First-principles data

formula & space group & case & theory & ionization potential [eV] \\
\hline
Ti2Se3 & R-3c & (10-11) surface, 7.8 Å film & r2SCAN & 4.9 \\